Calculated properties

Calculations on substitutional mercury on the gallium site (site 1 of 3) in Ca4MgGa3 (space group P4/mmm) (1 in 12) with r2SCAN-L yield a mean density of states in a window of roughly ±0.4 eV centred on EF of 0.477 states/eV per atom. With PBEsol, we obtain for substitutional nitrogen on the nickel site (site 1 of 2) in SrNi4O8 (space group R-3m) (25% N) a cell parameter along the c axis of 17.43 Å, an average distance from the impurity site to the 6 nearest atoms of 2.122 Å and a relative change in volume per atom of 4.571 %. Calculations on AgAuIn4 (space group I422) with PBEsol yield an incompressibility of 73 GPa. Calculations on RbCsAu4P2 (space group F222) with revPBE0 yield a strong-absorption edge at α = 10 × 10⁴ cm⁻¹ of 2.630 eV, an optical reflectivity at a wavelength of 589 nm of 25.30 %, a n(589 nm) of 3.024, a 589 nm extinction coefficient of 0.000, a n(193 nm) of 1.493 and a 193 nm extinction coefficient of 1.287. With PBEsol, we obtain for the (11-20) surface of ScZnIn (space group P63mc) (4.5 Å film) a work function Φ of 4.17 eV. Calculations on substitutional calcium on the scandium site (site 2 of 4) in Sr3Sc4O9 (space group R3) (1 in 8) with PBEsol yield a substitutional energy of 3.96 eV. With r2SCAN+SOC, we obtain for full-Heusler Sr2AuBi (remark: doubtful: it includes the strain energy of another functional's geometry) a formation energy from the elements of -0.96 eV atom⁻¹. With PBEsol, we obtain for a neutral C vacancy in NpB2C (space group R-3m) (24-atom cell, from the pure elements) an energy of formation of 1.40 eV. With r2SCAN, we obtain for a neutral silicon vacancy (next to 3 Ni and 6 Ta) in TaNiSi (space group P-62m) (27-atom cell) an average outward displacement of the defect's nearest neighbors of -0.100 Å and a maximum change in position of a host atom of 0.212 Å. Calculations on a (010)-oriented surface of Zr2ZnAl (space group Amm2) (5.0 Å film) with r2SCAN+rVV10+SOC yield a mean density of states in a window of roughly ±0.2 eV centred on EF of 1.159 states/eV per atom. With PET-OMAD-S (machine-learned potential), we obtain for a neutral native silver interstitial in Ag5Cu2 (space group C2/m) (35-atom cell, Cu-rich) (remark: doubtful: a label or description may not fit the structure that was computed) an energy of formation of 2.64 eV. Calculations on Nb substituting for Ga in chalcopyrite AgGaSe2 (space group I-42d) (1 in 8) with r2SCAN yield a substitutional energy of 0.86 eV. With r2SCAN+SOC, we obtain for a neutral zirconium vacancy in ZrNb2MoN4 (space group P3m1) (32-atom cell) a mean density of states in a window of roughly ±0.4 eV centred on EF of 0.229 states/eV per atom. Calculations on the (100) surface of MnCo5Ga2 (space group I4/mmm) (10.0 Å film) with PBEsol yield a nearest-neighbor distance averaged over all atoms of 2.379 Å, a separation of the film's two opposite outermost atomic planes of 8.490 Å and a minimum interatomic distance of 2.305 Å. Calculations on Mg2CdHf3N6 (space group P31m) with RPA@r2SCAN yield a formation energy from the elements of -1.28 eV atom⁻¹. With PBEsol, we obtain for a (110)-oriented surface of TiRu3RhAl3 (space group P4mm) (4.2 Å film) a work function Φ of 4.76 eV. With HSE06, we obtain for Bi substituting for Sb in CdInSbTe (space group R3m) (1 in 7) a calculated largest energy gap near the Fermi level of 0.564 eV and a calculated ε(lowest unoccupied) − ε(highest occupied) of 0.564 eV. Calculations on a neutral yttrium vacancy in Mg4YCu2 (space group R-3m) (28-atom cell, from the pure elements) with PET-MAD-S 1.6 (machine-learned potential) yield an energy of formation of 1.77 eV. With SevenNet-0 (machine-learned potential), we obtain for Cs2RuF2I2Br2 (space group Fmmm) (remark: doubtful: it relaxed to a cell whose proportions differ from the given one's by over 8%) a max. Γ phonon freq. (computed cell) of 519.7 cm⁻¹ and an energy of mixing ΔE_mix (reference states: Cs2RuF2Br4 and Cs2RuF2I4, both in space group I4/mmm) of -5.240 meV per atom. Calculations on a neutral Ta vacancy (next to 5 Al, 7 Cu, 3 Ta and 1 W) in Ta3WCu4Al4 (space group Cm) (36-atom cell) with r2SCAN+SOC yield a mean density of states in a window of roughly ±0.4 eV centred on EF of 0.437 states/eV per atom. With r2SCAN+SOC, we obtain for Pd7InGe2 (space group Fmmm) a mean density of states in a window of roughly ±0.4 eV centred on EF of 0.294 states/eV per atom. Calculations on ScTa2Ru (space group Immm) with HISS yield a mean density of states in a window of roughly ±0.2 eV centred on EF of 0.579 states/eV per atom and a Fermi-surface average of vF of 4.545 10⁵ m/s. Calculations on Ta5Pd (space group P-1) with HSE12s yield a calculated Eg of 0.00 eV. Calculations on a neutral native chlorine interstitial in Rb2NaIrCl6 (space group I4/m) (30-atom cell) with RS-DDH yield a calculated largest energy gap near the Fermi level of 2.539 eV, a calculated ε(lowest unoccupied) − ε(highest occupied) of 1.276 eV, a M_tot per cell of 1 Bohr magnetons and a highest spin moment of any atom of 0.298 Bohr magnetons. Calculations on TiNiCu4Al2 (space group Pmmm) (under +1% of biaxial strain in the (010) plane ({100} on the underlying tetragonal axes)) with HSE06 yield a mean density of states in a window of roughly ±0.4 eV centred on EF of 0.409 states/eV per atom. With r2SCAN, we obtain for substitutional lead on the titanium site in Ti4O5 (space group I4/m) (1 in 16) a cell parameter along the c axis of 4.129 Å, an average distance from the impurity site to the 6 nearest atoms of 2.405 Å and a relative change in volume per atom of 5.366 %. Calculations on a neutral Mg-on-Pd antisite in Mg5Pd (space group P4/mmm) (24-atom cell, Pd-rich) with rMS-RPBEl (remark: doubtful: it includes the strain energy of another functional's geometry) yield an energy of formation of 2.28 eV. Calculations on a (110)-oriented slab of RhZn (about 10 Å thick, with Ag for the outermost Rh) with PBEsol yield a work function Φ of 4.77 eV. Calculations on a (11-20)-oriented surface of MgYRh4Sb2 (space group R-3m) (8.9 Å film) with MACE-MPA-0 (machine-learned potential) yield a surface energy γ of 1.07 J m-2. With vdW-DF3-opt2, we obtain for NaIrS2 (space group P-3m1) a Debye temperature (elastic) of 321.1 K. With PBEsol, we obtain for Co7Cu (space group Fm-3m) a mean density of states in a window of roughly ±0.4 eV centred on EF of 1.165 states/eV per atom, a spin polarisation near the Fermi level of -65.52 % and a highest spin moment of any atom of 1.655 Bohr magnetons. With LDA, we obtain for a (10-10)-oriented surface of CuBiS2 (space group R-3m) (10.8 Å film) a work function Φ of 5.43 eV.